LDA predicts that TaGeSi (I4mm) has a formation energy per atom of -0.36 eV/atom.